## KNiGaF6 (P312), spins up-up-down
HSEsol results
remark: doubtful: the k-mesh, or the interpolation on it, may be too coarse
ΔE with respect to the FM-start solution: -0.349 meV per Ni atom

## C2N2NiSSe (Cm), ↑↑↓ spin order
LDA+U results
remark: doubtful
ΔE with respect to the FM-start solution: 4.184 meV per Ni atom

## BrLaNiO6 (P312), ↑↑↓ spin order
revPBE0 results
remark: doubtful: the k-mesh, or the interpolation on it, may be too coarse
ΔE with respect to the FM-start solution: -7.766 meV per Ni atom

## BaNiO2 (P3121), spins up-up-down
r2SCANh results
remark: doubtful
ΔE with respect to the FM-start solution: 16.45 meV per Ni atom